Calculated properties

When Li4NiHg2Sn in R3m is calculated with PET-OMat-S (machine-learned potential), the formation energy is -0.32 eV per atom.
We ran DFT (PBEsol) on monoclinic SnGe2Te3 in #8 and found that its formation energy is -0.16 eV per atom.
We ran LAK on orthorhombic PbK4I6 in #55 (remark: doubtful: it includes the strain energy of another functional's geometry) and found that its formation energy is -1.57 eV per atom.
When tetragonal NbSe2 in #141 is calculated with DFT (PBE), the formation energy is -0.63 eV per atom.
When tetragonal Al2NP in #115 is calculated with PET-MAD-S 1.6 (machine-learned potential), the formation energy is -0.92 eV per atom.
When tetragonal Al8NiCuMo2 in #123 is calculated with SevenNet-l3i5 (machine-learned potential), the formation energy is -0.24 eV per atom.
We ran DFT (PBE) on monoclinic Rb4Sb3Br3 in #8 and found that its formation energy is -1.09 eV per atom.
We ran DFT (PBE) on cubic TaAlBa2O6 in #225 and found that its formation energy is -2.99 eV per atom.
We ran DFT (PBEsol) on hexagonal VGaC2 in #186 and found that its formation energy is 0.41 eV per atom.
When rhombohedral Ti2NiMnO6 in #146 is calculated with DFT (PBE) (remark: not the ground state; doubtful: it includes the strain energy of another functional's geometry), the formation energy is -2.41 eV per atom.
When orthorhombic Sn2Co2Cu3Ag in #38 is calculated with DFT (PBEsol) (remark: doubtful: it includes the strain energy of another functional's geometry), the formation energy is 0.10 eV per atom.
When tetragonal TiSr2N2F2 in #139 is calculated with SevenNet-0 (machine-learned potential), the formation energy is -2.22 eV per atom.
We ran PBEsol+D3(BJ) on MgSnAl4O8 in F-43m (remark: doubtful: it includes the strain energy of another functional's geometry) and found that its formation energy is -2.65 eV per atom.
When rhombohedral ScSbSe2Te in #160 is calculated with PET-OMAD-S+D3(BJ) (machine-learned potential), the formation energy is -0.80 eV per atom.
When cubic NbWCaKO6 in #216 is calculated with r2SCAN meta-GGA, the formation energy is -2.71 eV per atom.
We ran TPSS on cubic TiZrBa2O6 in #225 (remark: doubtful: it includes the strain energy of another functional's geometry) and found that its formation energy is -3.30 eV per atom.
We ran MACE-MPA-0 (machine-learned potential) on Zr3N4 in I-43d and found that its formation energy is -1.31 eV per atom.
We ran DFT (PBE) on orthorhombic Pd2CoHf3Ge3 in #38 and found that its formation energy is -0.72 eV per atom.
We ran PET-OMat-S (machine-learned potential) on rhombohedral CoPdSe2 in #166 and found that its formation energy is -0.17 eV per atom.
When monoclinic ordered PtGe0.125Si0.875 in #6 is calculated with SCAN (remark: doubtful: it includes the strain energy of another functional's geometry), the formation energy is -0.78 eV per atom.
We ran DFT (PBE) on Al3AsSb2 in Imm2 and found that its formation energy is -0.26 eV per atom.
We ran LAK on monoclinic InAuCl4 in #12 (remark: doubtful: it includes the strain energy of another functional's geometry) and found that its formation energy is -1.03 eV per atom.
When rhombohedral ReMo in #166 is calculated with DFT (PBE), the formation energy is 0.21 eV per atom.
We ran r2SCAN meta-GGA on HgMg5Te6 in Cm and found that its formation energy is -0.91 eV per atom.